Simulation summary

WPdNi2 in I-4m2, tetragonal by MACE-MPA-0 (machine-learned potential) -> softest optical mode frequency at q = 0 (negative if unstable) 129.0 cm-1
Ta2BP in P63/mmc, hexagonal by HSE06 -> softest optical mode frequency at q = 0 (negative if unstable) 103.5 cm-1
AlMo4 in I4/m, tetragonal by HSE06 -> softest optical mode frequency at q = 0 (negative if unstable) 188.6 cm-1
Sr2Ru4Si2AsP in Amm2, -1% uniaxial strain along [010] by r2SCAN -> softest optical mode frequency at q = 0 (negative if unstable) 115.2 cm-1